First-principles data

Calculations on RuSiO4 (No. 4) with r²SCAN yield a magnetization M of 0.00 μ_B/atom.
With the RPA on two polymorphs, we obtain for sodium niobate (No. 33) a RPA correction to the energy relative to the starting structure of 0.0 meV per atom and a ΔE_RPA relative to the initial structure of 0.0 meV per atom.
With r²SCAN+rVV10, we obtain for SrSn4 (No. 166) a magnetization M of 0.00 μ_B/atom.
With r²SCAN+D4, we obtain for tetradymite-type Sb2Te2Se a volumetric mass density of 6.13 g/cm3 and a decomposition energy ΔE_d (compound minus competing phases) of -12 meV per atom.
With r²SCAN, we obtain for Ca2MoO4 (No. 55) a magnetization M of 0.29 μ_B/atom.
With r²SCAN+rVV10, we obtain for Pt3CuGe4 (No. 6) a shear modulus of elasticity of 53 GPa and an elastic modulus of 141 GPa.
With r²SCAN+rVV10, we obtain for PtRh2Se5 (No. 15) an E_form of -0.39 eV atom⁻¹.
Calculations on BaPt2O5 (No. 69) with r²SCAN yield an E_form of -1.23 eV atom⁻¹.
With r²SCAN, we obtain for MnRhZnAl2 (No. 107) an average volume per atom of 13.7 Å³ per atom.
With r²SCAN+rVV10, we obtain for NiAlAsSe (No. 156) a magnetization M of 0.00 μ_B/atom.
With r²SCAN+U, we obtain for TiW2O6 (No. 43) a volumetric mass density of 7.49 g/cm3 and a decomposition energy ΔE_d (compound minus competing phases) of 137 meV per atom.
With r²SCAN, we obtain for Zr6Ti12O (No. 166) an E_form of -0.26 eV atom⁻¹.
Calculations on ScIn2N3 (P3m1) with r²SCAN yield a magnetization M of 0.00 μ_B/atom.
With r²SCAN+rVV10, we obtain for Bi2Sb3P3 (C2/m) a volumetric mass density of 6.29 g/cm3, a decomposition energy ΔE_d (compound minus competing phases) of 82 meV per atom, an atomization energy per atom of 2.94 eV atom⁻¹ and an electronic density of states at the Fermi level N(E_F) of 0.02 per eV per atom.
Calculations on Ru34SiO2 (No. 164) with r²SCAN yield a magnetization M of 0.00 μ_B/atom.
Calculations on InSiPS2 (No. 14) with r²SCAN+rVV10 yield a magnetization M of 0.00 μ_B/atom.